Computed values

Compound; Symmetry; System; Functional; Result
AuBi; P3m1; on the lattice of AuIn; GGA-PBE; "mean NN distance 2.881 Å; Bi-site bond distance averaged over the first neighbor shell 3.081 Å"
HfZrO4; P21; +3% biaxial strain in the (010) plane, other dimensions held; GGA-PBEsol; "mean NN distance 2.076 Å; shortest center-to-vertex distance in the Zr coordination polyhedron 2.066 Å; maximum first-shell bond length around zirconium 2.397 Å"
monoclinic ordered In0.5Ga1.5O3; Cm; +1% biaxial strain in the (010) plane, other dimensions held; GGA-PBEsol; "mean NN distance 1.886 Å; shortest center-to-vertex distance in the Ga coordination polyhedron 1.793 Å; maximum first-shell bond length around gallium 2.180 Å"
hexagonal NbSn3Se8; P-6m2; +2.4% uniaxial strain along [11-20], other dimensions held; PBE+D3(BJ); "mean NN distance 2.672 Å; shortest center-to-vertex distance in the Se coordination polyhedron 2.591 Å; maximum first-shell bond length around selenium 2.905 Å"
tetragonal TaRu2Al; P4/mmm; +1.8% shear strain between [100] and [001]; GGA-PBE; "mean NN distance 2.655 Å; shortest center-to-vertex distance in the Ta coordination polyhedron 2.681 Å; maximum first-shell bond length around tantalum 2.711 Å"
trigonal TiCoNiSi6; P3m1; +3% shear strain between [0001] and [11-20]; GGA-PBEsol; "mean NN distance 2.306 Å; shortest center-to-vertex distance in the Si coordination polyhedron 2.251 Å; maximum first-shell bond length around silicon 2.887 Å"
tetragonal La3Si2N3O4; I-4m2; on the lattice of La3Ti2N3O4; GGA-PBE; "mean NN distance 2.156 Å; Si-site bond length averaged over the 5 nearest neighbours 1.945 Å"
trigonal Nb3VC2; P3m1; +3% shear strain between [1-100] and [11-20]; GGA-PBE; "mean NN distance 2.125 Å; shortest center-to-vertex distance in the Nb coordination polyhedron 2.161 Å; maximum first-shell bond length around niobium 2.215 Å"
hexagonal NiS; -; on the lattice of NiAs; GGA-PBE; "mean NN distance 2.456 Å; S-site bond length averaged over the 6 nearest neighbours 2.456 Å"
CaCuO2; P4/mmm; on the lattice of CaFeO2; GGA-PBEsol; mean NN distance 2.036 Å
cubic Na2O; Pn-3m; on the lattice of Ag2O; GGA-PBEsol; "mean NN distance 2.037 Å; Na-site bond length averaged over the 2 nearest neighbours 2.037 Å"
hexagonal ordered Ge0.5Si0.5C; P-6m2; +1% uniaxial strain along [0001], other dimensions held; PBE+D3(BJ); "mean NN distance 1.825 Å; shortest center-to-vertex distance in the Si coordination polyhedron 1.825 Å; maximum first-shell bond length around silicon 1.825 Å"